DFT results

Compound & Symmetry & System & Theory & Remark & Result \\
\hline
InGa$_5$P$_2$As$_4$ & P3m1 & neutral missing gallium atom (v$_{\mathrm{Ga}}$) (site 2 of 5), 36-atom cell & DFT-PBEsol & - & average displacement of first-nearest-neighbor atoms away from the defect site -0.273 angstrom; maximum atomic displacement in the host lattice 0.302 angstrom \\
ZnO & F-43m & (110) surface, 11.3 Å film & SevenNet-l3i5 (machine-learned potential) & - & γ$_{surf}$ 0.9 J/m^2 \\
B2 VMn & - & - & DFT-PBEsol & - & near-Fermi-level density of states (DOS, window half-width ≈ 0.2 eV) 0.380 states/eV per atom; ⟨v$_F$⟩ 4.807 10⁵ m/s \\
TlIn$_2$P$_3$(11-20) slab & P3m1 & 6.3 Å film & DFT-PBEsol & - & γ$_{surf}$ 0.7 J/m^2 \\
Na$_6$AsPS$_8$ & P-4 & - & DFT-PBEsol & - & average electron effective mass 0.58 m0 \\
TiNbAlC & P-3m1 & neutral interstitial carbon (C$_{\mathrm{i}}$), 32-atom cell, from the pure elements & DFT-r2SCAN & - & E$_{form}$ 1.4 eV \\
ordered Cd$_{0.5}$Hg$_{0.5}$Te(11-20) slab & P3m1 & 9.2 Å film & DFT-PBE & doubtful: it includes the strain energy of another functional's geometry & γ$_{surf}$ 0.2 J/m^2 \\
Cd3Se2Te & P63mc & (10-10) surface, 7.6 Å film & DFT-PBEsol & - & γ$_{surf}$ 0.2 J/m^2 \\
LiAgF$_2$(110) slab & I-42d & 7.3 Å film & HSE06@PBE & - & EA 4.0 eV \\
sodalite-type C4A3 & - & neutral missing calcium atom (v$_{\mathrm{Ca}}$), 46-atom cell, from the pure elements & MACE-MPA-0 (machine-learned potential) & - & E$_{form}$ 7.3 eV \\
ordered W$_{0.5}$Mo$_{0.5}$(010) slab & Cmmm & 9.0 Å film & DFT-PBE & - & γ$_{surf}$ 3.1 J/m^2 \\
GaAlNP(11-20) slab & R3m & 10.3 Å film & DFT-PBEsol & - & mean nearest-neighbor separation 1.942 angstrom; z$_{max}$ − z$_{min}$ of the slab's atomic positions 9.418 angstrom; smallest interatomic separation 1.723 angstrom \\
Li$_4$ZnCdCl$_8$ & F-43m & - & HSE06+D3(BJ) & doubtful: it includes the strain energy of another functional's geometry & ΔH$_{mix}$ relative to Li$_2$ZnCl$_4$ (I41/amd) and Li$_2$CdCl$_4$ (I41/amd) 4.516 meV/atom \\
Zn2SSe & R3m & neutral Se vacancy (site 1 of 2), 32-atom cell & revTPSS & - & theoretical largest gap near E$_F$ 1.581 eV; theoretical HOMO-LUMO gap 1.581 eV \\
Rb2CaHfSe4 & C2/m & (010) surface, 10.1 Å film & DFT-PBEsol & - & mean nearest-neighbor separation 2.801 angstrom; z$_{max}$ − z$_{min}$ of the slab's atomic positions 9.068 angstrom; smallest interatomic separation 2.473 angstrom \\
rutile germanium oxide(101) slab & - & 4.8 Å film & DFT-PBEsol & - & γ$_{surf}$ 1.1 J/m^2 \\
HoN & Fm-3m & (001) surface, 4.8 Å film & DFT-PBE & - & E$_{vac}$ − E$_F$ 1.8 eV \\
Ba2ZrTiO6 & P4/mmm & - & DFT-PBEsol & - & formation enthalpy -3.3 eV atom⁻¹ \\
HgCd$_2$S$_2$Se(11-20) slab & P3m1 & 8.4 Å film & r2SCAN+D3(BJ) & - & E$_{vac}$ − E$_{VBM}$ 5.9 eV \\
HgCdSTe & P-4m2 & - & PBE+D4 & - & theoretical HOMO-LUMO gap 0.000 eV \\
ScInN2 & Cm & - & DFT-PBEsol & - & formation enthalpy -0.9 eV atom⁻¹ \\
epsilon-dititanium nitride & P4$_2$/mnm & neutral missing nitrogen atom (v$_{\mathrm{N}}$), 24-atom cell & DFT-r2SCAN & - & average displacement of first-nearest-neighbor atoms away from the defect site 0.028 angstrom; maximum atomic displacement in the host lattice 0.066 angstrom \\
Cu$_2$ZrP$_2$ & P-3m1 & - & DFT-PBEsol & - & mean atomic volume 15 Å^3/atom \\
W$_2$Mo$_3$S$_3$Se$_7$ & Cm & 2D sheet, 1 layer & rVV10 & doubtful & EA 4.1 eV \\